DFT results

1. Ti₃SnSe₈, 2D sheet: PBEsol lattice parameter along the a axis 7.182 Å, thickness d from the bottommost to the topmost atom 3.120 Å
2. rock-salt zirconium nitride: r2SCAN lattice parameter along the a axis 4.586 Å, density 7.246 g/cm3, average distance from each atom to its closest neighbor 2.293 Å, shortest interatomic contact 2.293 Å [expt.: a = 4.61 Å (rock salt), density 7.349 g/cm³ (NaCl type, X-ray density)]
3. Mg4Cd8Zn8TeS19 (space group R3m): r2SCAN lattice parameter along the a axis 8.003 Å, c 49.54 Å
4. LiAlS2 (space group R3m), Pb substituting for Al, 1 in 7: PBEsol lattice parameter along the a axis 3.788 Å, c 19.50 Å, avg. dopant–NN distance (4 neighbors) 2.758 Å, relative change in volume per atom 3.734 %
5. Cd3ZnS3Se (space group Pm), Li substituting for Zn, 1 in 4: PBEsol lattice parameter along the a axis 6.700 Å, cell parameter along the b axis 4.076 Å, c 7.085 Å, avg. dopant–NN distance (4 neighbors) 2.450 Å, relative change in volume per atom -0.046 %
6. Ga₂Al₂N₂AsP (space group #3): r2SCAN lattice parameter along the a axis 4.983 Å, cell parameter along the b axis 4.987 Å, c 5.018 Å
7. SnSi2 (space group P3m1): PBEsol lattice parameter along the a axis 4.105 Å, c 20.15 Å
8. RhCo (space group #38): PBEsol lattice parameter along the a axis 3.676 Å, cell parameter along the b axis 3.682 Å, c 10.74 Å, density 11.09 g/cm3, average distance from each atom to its closest neighbor 2.511 Å, shortest interatomic contact 2.479 Å
9. AlBN₂ (space group #160): PBEsol lattice parameter along the a axis 2.847 Å, c 14.01 Å, density 3.333 g/cm3, average distance from each atom to its closest neighbor 1.642 Å, shortest interatomic contact 1.519 Å
10. α-cristobalite SiO2 (space group P41212): PBEsol lattice parameter along the a axis 5.047 Å, c 7.037 Å [expt.: a = 4.973, c = 6.924 Å (α-cristobalite)]
11. 2H-PbI2 (space group P-3m1): PBE+D3(BJ) lattice parameter along the a axis 4.559 Å, c 6.970 Å, density 6.101 g/cm3, average distance from each atom to its closest neighbor 3.240 Å, average distance between Pb and its 6 nearest neighbours 3.240 Å [expt.: a = 4.56, c = 6.98 Å (2H), density 6.2 g/cm³ (hexagonal, layered)]
12. BiTeI (bismuth telluroiodide) (space group #156): r²SCAN+D3(BJ) lattice parameter along the a axis 4.364 Å, c 7.021 Å, density 6.647 g/cm3, average distance from each atom to its closest neighbor 3.119 Å, average spacing between neighboring layers 7.021 Å [expt.: a = 4.31, c = 6.83 Å (CdI2 type (C6)), density 6.91 g/cm³]